Computed values

Ge2SbTi5 (space group #140), neutral Ge-on-Ti antisite (11-fold site), 32-atom host supercell, chemical potentials taken from the elemental phases
functional: PET-OMAD-S (machine-learned potential)
formation enthalpy: 1.70 eV

body-centered cubic V, (11-20) slab, slab thickness = 10.7 Å
functional: DFT (r2SCAN)
surface energy γ: 2.63 J m⁻²
measured: V (bcc, Im-3m): mean surface energy = 2.5 J/m²

Cl6MnNaTl2 (space group #87)
functional: DFT (r2SCAN)
a-axis length: 6.920 Å
c-axis lattice parameter: 10.77 Å

SeTeZn2 (space group #8), Bi at the Te position (site 2 of 3), on 1 of 9 sublattice sites
functional: BLYP
remark: doubtful: it includes the strain energy of another functional's geometry
substitution energy E_sub: 1.93 eV

SeZn (space group #136)
functional: DFT (r2SCAN)
median photon energy of the optical transitions: 5.857 eV

S2Zr (space group #227)
functional: MS-B86bl
remark: doubtful: it includes the strain energy of another functional's geometry
ΔE_f: -1.53 eV atom⁻¹
measured: S2Zr (α, P-3m1): formation enthalpy = -577.39 kJ/mol, or -1.9948 eV/atom (298 K)

AgGaSc (space group #189)
functional: DFT (r2SCAN)
electronic DOS in a window of about ±0.2 eV centered on the Fermi energy: 0.379 states/eV per atom

Al4CuPtSr2 (space group #6)
functional: DFT-PBEsol
electronic DOS in a window of about ±0.4 eV centered on the Fermi energy: 0.441 states/eV per atom

FSbSrZn (space group #129), neutral O at an interstitial site, 32-atom host supercell, chemical potentials taken from the elemental phases
functional: MACE-MPA-0 (machine-learned potential)
formation enthalpy: -1.94 eV

Sb3Te4Y8 (space group #12), Bi at the Sb position (site 1 of 2), on 1 of 6 sublattice sites
functional: hybrid DFT (HSE06)
electronic DOS in a window of about ±0.4 eV centered on the Fermi energy: 0.403 states/eV per atom

Ba2Hf3O8 (space group #12)
functional: OFR2
ΔE_f: -3.47 eV atom⁻¹

AgAt (space group F-43m)
functional: optB86b-vdW
calculated energy band gap: 0.39 eV